{"compound": "near-interface As dangling-bond trap with Al, Ga and In back bonds (one of each) for Al2O3 on As-terminated In0.5Ga0.5As(001)", "system": "1.1 Å into the In0.5Ga0.5As from interface 1, the upper As-terminated (001) face of In0.5Ga0.5As against Al2O3, total charge +1, reaction: As-H + H on an anion → bare As + H2", "method": "HISS", "remark": "one path at one site in one model; the bonds that change differ from those named; not checked against measurements", "forward activation energy [eV]": 1.24, "Ea,rev [eV]": 0.94, "energy change of the reaction (products minus reactants) [eV]": 0.30}
{"compound": "dissociation of adsorbed SiH2Cl2 into adsorbed SiHCl2 and an adsorbed H atom on Si-terminated MnP-type RhSi(011) (axes b < a < c)", "method": "harmonic transition-state theory on r²SCAN+rVV10//rev-vdW-DF2", "remark": "the same calculation in rev-vdW-DF2 missed its lab check on barriers", "log10 of the forward rate coefficient in s⁻¹ at 200 °C": 12.1, "log10 of the forward rate coefficient in s⁻¹ at 300 °C": 12.0, "log10 of the forward rate coefficient in s⁻¹ at 400 °C": 12.0, "log10 of the reverse rate coefficient in s⁻¹ per surface site at 300 °C, for unit coverages of the reacting species": 0.7, "log10 of the probability of reaction per surface impingement from the gas at 300 °C": -0.1}
{"compound": "HfSiO4 layer on the (001) surface of silicon", "system": "O atom (bonded to 2 Si at 1.63 to 1.66 Å with an angle of 141°; 5.4 Å into the amorphous HfSiO4 from the interface) in a stack", "method": "r²SCAN ΔSCF on HSE06 geometries", "remark": "atoms' shifts narrowly missed their lab check; one small model of the interface", "O 1s chemical shift from the average binding energy in the bulk-like region of the amorphous HfSiO4 [eV]": -0.05}
{"compound": "alpha-quartz GeO2", "space_group": "P3121", "system": "vacancy of O next to a vacancy of O, charge -1, spin 1/2, about C2 symmetry, nucleus: O with 2 Ge at 1.72 to 1.82 Å, 3.78 Å from the atom with the most spin, mean of 2 alike", "method": "DFT-HSE06", "isotropic part of the ¹⁷O hyperfine tensor [MHz]": -35.4, "anisotropic part b of the ¹⁷O hyperfine interaction (A∥ = a_iso + 2b) [MHz]": -3.88, "eQV_zz/h at the ¹⁷O nucleus [MHz]": -7.89, "electric field gradient asymmetry parameter": 0.43, "net unpaired spin inside the atomic Voronoi polyhedron [electrons]": 0.025, "net s-electron spin within the atom's projector augmented-wave sphere [electrons]": 0.004}
{"compound": "hydroxylated monoclinic HfO2(-111), with 2.3 terminal OH and 2.3 bridging OH per nm²", "system": "O atom (bonded to C and Si, and to Hf of the surface; one of 2 alike) of intact adsorbed Si(nPr)(OMe)3, coverage 0.76 per nm²", "method": "PBEsol ΔSCF on r²SCAN+rVV10 geometries", "remark": "its lab check passed, but had no case like this", "EB(O 1s) (adsorbate-free surface E_vac = 0, calibrated to one experimental line) [eV]": 537.10, "oxygen 1s core-electron binding energy shift (ΔCEBE) from the same level in the substrate [eV]": 1.75}
{"compound": "the gas-phase reaction Si(nPr)4 → SiH(nPr)3 + propene", "method": "PBE0-D3(BJ)", "remark": "not checked against measurements", "ΔH_rxn at 298 K [kJ mol⁻¹]": 128.7, "entropy change of the reaction at 298 K and 1 bar [J/(mol K)]": 187}
{"compound": "α-Al2O3", "space_group": "R-3c", "system": "substitutional technetium on the aluminum site, in the q = -2 charge state", "method": "DFT-r2SCAN", "remark": "such values missed their lab check, which had only other elements", "Al 2p EB(defective) − EB(pristine) in the initial-state picture for an atom 2.5 Å from the defect centre [eV]": -0.97, "initial-state Al 2p BE shift vs. the perfect crystal (avg. of 3 atoms, 2.7 Å from defect center) [eV]": -0.92, "initial-state Al 2p BE shift vs. the perfect crystal (avg. of 2 atoms, 3.3 Å from defect center) [eV]": -0.93}
{"compound": "transition state of the gas-phase silylation Al(CH3CH(CH3)O)(CH3)2 + SiH4 → Al(CH3CH(CH3)O)(SiH3)(CH3) + CH4", "system": "singlet PES", "method": "ωB97X-D3(BJ)", "absolute frequency of the imaginary mode [1/cm]": 1422, "aluminum–hydrogen interatomic distance for the additional bond joining the reactants [Å]": 1.67, "Mayer bond order of the additional Al–H bond between the two reactants": 0.29, "sum of Hirshfeld charges on the atoms of the first reactant [e]": 0.03}
{"compound": "Mo3Si", "space_group": "Pm-3n", "system": "interstitial C", "method": "PBEsol + defect scattering theory", "remark": "not checked against measurements", "residual resistivity increase per at.% of defects, dilute limit [μΩ cm per at.%]": 11.8}
{"compound": "amorphous InGaZnO4 with one O atom replaced by N", "system": "O site with Ga–O = 1.89 Å, Zn–O = 2.07, 2.15 Å and In–O = 2.13 Å before defect formation", "method": "DFT-HSE06", "remark": "a learned potential made the glass; not checked against measurements, and a related check on crystals missed; one site in one model", "incorporation energy of ½N2 into the O vacancy (initial charge 0, final charge -1, Fermi energy at the CBM, negative if exothermic) [eV]": 0.69, "incorporation energy of ½N2 into the O vacancy (initial charge +2, final charge -1, Fermi energy at the CBM, negative if exothermic) [eV]": 1.12}
{"compound": "H diffusion toward the bulk at the Rh(111) surface", "system": "θ_H = 10.6 nm⁻² (6 atoms/cell), least-bound adatom, IS: lowest on-surface minimum, FS: lowest subsurface minimum at depth ≤ 2.15 Å, rest of the adlayer still adsorbed", "method": "BEEF-vdW on rescaled rev-vdW-DF2 geometries", "remark": "not checked against measurements", "effective barrier for the overall process, ZPE not included [eV]": 0.75}
{"compound": "gas-phase dissociative ionization e⁻ + Mo(C4H6) → Mo⁺ + 1,3-C4H6 + 2 e⁻", "system": "ligand: butadiene", "method": "PBE0-D3(BJ)//ωB97X-D3(BJ)", "remark": "not checked against measurements; a ground state's spin is unsure", "thermochemical onset at 0 K [eV]": 8.37}
{"compound": "amorphous In-Ga-Zn oxide (In:Ga:Zn = 10:1:1)", "system": "O atom (bonded to 4 In at 2.13 to 2.24 Å), defect-free, quenched sample 4", "method": "DFT-r2SCAN", "remark": "such values missed their lab check; a learned potential made the glass", "¹⁷O NMR quadrupolar coupling parameter C_Q [MHz]": -0.89, "quadrupolar asymmetry parameter ηQ": 0.64}
{"compound": "unimolecular gas-phase decomposition of GeCl3(O2CH) to GeCl3 + O2CH", "method": "B2GP-PLYP-D3(BJ)//ωB97X-D3(BJ)", "remark": "not checked against measurements", "BDE(0 K) [eV]": 4.00}
{"compound": "LiSr2Ge3", "space_group": "Fmmm", "system": "r2SCAN-relaxed structure, a < b < c", "method": "LAK", "ballistic-limit conductance per cross-sectional area, current crossing the (111) plane [×10¹⁵ S/m²]": 0.0820}
{"compound": "splitting of Si(CH3)3–OSiH3 (a cluster mimicking low-k organosilica) at the Si–O bond by F⁻ in water", "system": "associative pathway, 3 additional explicit waters, etchant concentration 1 mol/L", "method": "PBE0-D3(BJ)/SMD//B3LYP-D4", "remark": "this method missed its lab check; the change with temperature is unreliable", "decadic logarithm of the Eyring–Polanyi rate per bond in s⁻¹ at 80 °C with etchant at 1 mol dm⁻³": -3.0}